Simulation summary

compound & system & method & remark & smallest-magnitude principal value of the ⁶⁹Ga hyperfine tensor [MHz] & ⁶⁹Ga A-tensor eigenvalue of intermediate magnitude [MHz] & gallium-69 hyperfine parameter along the principal axis of strongest coupling [MHz] \\
\hline
alpha-gallium nitride & complex formed by a Ca substitutional on Ga and a Mg substitutional on Ga, charge -1, spin 1/2, about Cs symmetry, nucleus: Ga with 4 N at 1.93 to 1.95 Å, 4.65 Å from the atom with the most spin, mean of 2 alike & HSE & the isotropic part lacks core polarization & -2.54 & -2.68 & 4.91 \\